We ran DFT (r2SCAN) on the neutral boron interstitial in CaMg₈Rh₄ [No. 12] (26-site supercell, all Δμ = 0 relative to the elemental phases) and found that its formation energy is 0.6 eV.
We ran DFT (r2SCAN) on a neutral yttrium-site vacancy in Y₂PdAg [No. 123] (32-site supercell, all Δμ = 0 relative to the elemental phases) and found that its formation energy is 1.8 eV.
When a neutral iron-site vacancy (next to 7 Al and 5 Fe) in Fe₃Al₄ [No. 12] (42-site supercell, μ_Al at the Al-rich limit) is calculated with MACE-MPA-0 (machine-learned potential), the formation energy is 0.6 eV.
When a neutral Ru vacancy in YRu2GeP [I4mm] (25-atom cell, from the pure elements) is calculated with PET-OMat-S (machine-learned potential), the formation energy is 1.5 eV.
We ran DFT (r2SCAN) on a neutral molybdenum-site vacancy (next to 8 W) in W₂Mo₅ [No. 139] (35-site supercell, μ_Mo at the Mo-rich limit) and found that its formation energy is 3.7 eV.
When a neutral Y-on-Sn antisite in YAl4Sn [F-43m] (48-atom cell, from the pure elements) is calculated with optB88-vdW (remark: doubtful: it includes the strain energy of another functional's geometry), the formation energy is -2.5 eV.
When a neutral scandium antisite on the aluminum site (site 2 of 2) in Sc₂InAl₃N₆ [No. 164] (48-site supercell, all Δμ = 0 relative to the elemental phases) is calculated with DFT (r2SCAN), the formation energy is -1.2 eV.
We ran r²SCAN+SOC on a neutral silver-site vacancy in BaAgBi [No. 187] (24-site supercell, all Δμ = 0 relative to the elemental phases) (remark: doubtful: it includes the strain energy of another functional's geometry) and found that its formation energy is 0.2 eV.
When the neutral nitrogen interstitial in VRh₃ [No. 194] (24-site supercell, μ_V at the V-rich limit) is calculated with DFT (LDA) (remark: doubtful: it includes the strain energy of another functional's geometry), the formation energy is 0.0 eV.
When a neutral yttrium self-interstitial in YNbSn [No. 129] (24-site supercell, all Δμ = 0 relative to the elemental phases) is calculated with PET-OMat-S (machine-learned potential), the formation energy is 3.8 eV.
When a neutral sodium self-interstitial in Cs₂NaNbOF₅ [No. 107] (30-site supercell, all Δμ = 0 relative to the elemental phases) is calculated with OFR2 (remark: doubtful: it includes the strain energy of another functional's geometry), the formation energy is 1.7 eV.
When a neutral cobalt antisite on the gallium site in V₂CoGa [No. 123] (32-site supercell, all Δμ = 0 relative to the elemental phases) is calculated with DFT (r2SCAN), the formation energy is 0.5 eV.